Calculated properties

crystal; symmetry; method; average distance between S and its 3 nearest neighbours [Å]
Ag6CsRbS4; #12; DFT-HSE06; 2.384